With r2SCAN meta-GGA, we obtain for Al2O3 (R3m) (+3% biaxial strain in the (0001) plane) a theoretical smallest valence-to-conduction band gap at the same k-point of 4.511 eV. When unstrained Al2O3 (sapphire, R-3c) is measured, the band gap is 8.86 eV (perpendicular orientation). Calculations on wurtzite InP (P63mc) (-2.4% biaxial strain in the (11-20) plane, other dimensions held) with DFT (PBEsol) (remark: doubtful) yield an ε_∞ (isotropic average) of 10.59 and a long-wavelength index of refraction (isotropic average) of 3.254. In the lab, unstrained InP (F-43m) shows an electronic permittivity of 9.6 (300 K) and a refractive index of 3.21 (at 1300 nm). With DFT-LDA, we obtain for hexagonal AgNi6Sb (P-6m2) (remark: doubtful) a mean atomic volume of 12 Å³ per atom. Calculations on BeZnCdS2Se (P21) with DFT-LDA yield a mean atomic volume of 19 Å³ per atom. With MACE-MPA-0 (machine-learned potential), we obtain for rhombohedral AsCu3K2PRb (R3m) a polycrystalline transverse sound velocity of 1.662 km/s and an elastic-constant Debye temperature T_D of 187.8 K. Calculations on trigonal S4Te2Zr3 (P3m1) with rVV10 yield a second-order elastic constant C33 of 41.73 GPa, a second-order elastic constant C44 of 9.67 GPa and a Poisson's ratio from the Hill-averaged bulk and shear moduli of 0.254. Calculations on trigonal CsGeI6Sb (P312) (pressurized to 4 GPa) with PBE0 yield a theoretical bandgap of 3.3 eV. Calculations on monoclinic Bi3O2SbSe4 (Cm) with r2SCAN meta-GGA yield a static dielectric constant κ of 78.